Simulation summary

crystal, space group, system, functional, remark, total magnetic moment per atom [μ_B/atom]
ReSeTe, P-3m1, -, PBE, -, 0.26
Ru4N3, I4/mmm, in the unit cell of Nb4N3, PBE, -, 0.12
LaMnPS, P4/nmm, at 12 GPa, RPBE, -, 0.43
Fe2BSb, P21, -, PBE, -, 0.91
CoRuNi, P3m1, -, revPBE, doubtful, 0.00
V-phase Ti4Ni4Si7, -, -, PBE, -, 0.00
MnCoF4, Cmmm, -, PBEsol, -, 0.33
FeMn2F10, Pc, -, r2SCAN, -, 0.92